Simulation summary

At the r2SCAN level, CsMgAl2F9 (C2/c) shows a shear modulus of 53.3 GPa and an E of 127 GPa.

According to r2SCAN+rVV10, Mg2CdZn2Se5 (Imm2) has a ΔEf of -1.04 eV per atom.

At the r2SCAN+U level, Hg2Ni3SbO8 (P43212) shows a volume of 12.2 Å³ per atom.

At the r2SCAN+rVV10 level, Pr4BiPdSe3 (Amm2) shows a crystal density of 7.53 g cm⁻³, a formation energy ΔEcp relative to the most competing phases of 139 meV atom⁻¹ and a total DOS at the Fermi energy of 0.42 per eV per atom.